DFT results

Within LDA, Cu3Ge (Cmmm) (compare: elements) is found to have a volume in LDA of 12.47 Å³ per atom and a formation energy in LDA of 0.073 eV per atom.